LDA predicts that a Pb-on-Al substitution (Pb_Al) in trigonal Al2C in P-3m1 (substitution level 1/18) has a DOS within ~0.4 eV of E_F of 0.146 states/eV per atom.
PBEsol gives a neutral Zn vacancy (V_Zn) in trigonal Zn6CuHf2 in P-3m1 (27-atom host supercell) a DOS within ~0.4 eV of E_F of 0.632 states/eV per atom.
LDA predicts that a neutral Y-on-Mn antisite in YMn2B2 in I4/mmm (25-atom cell) has a DOS within ~0.4 eV of E_F of 0.726 states/eV per atom, a spin polarisation near the Fermi level of 12.87 %, a total magnetization of the cell of 12.32 μB and a maximum site-projected spin moment of 1.879 μB.
PBEsol predicts that rhombohedral Pd3IrAs8 in R-3 has a DOS within ~0.4 eV of E_F of 0.331 states/eV per atom.
PBEsol gives tetragonal WGe2 in I4/mmm a DOS within ~0.4 eV of E_F of 0.272 states/eV per atom.
r2SCAN gives ScRh4Ga3 in R-3m a DOS within ~0.4 eV of E_F of 0.315 states/eV per atom.
BLYP predicts that an As-on-Sn substitution (As_Sn) (site 2 of 4) in orthorhombic Sn4Ge3Si3 in Imm2 (25% As doping) has a DOS within ~0.4 eV of E_F of 0.223 states/eV per atom.
r²SCAN+SOC predicts that Rh substituting for Pt in orthorhombic PtSi in Pnma (25% Rh) has a DOS within ~0.4 eV of E_F of 0.220 states/eV per atom.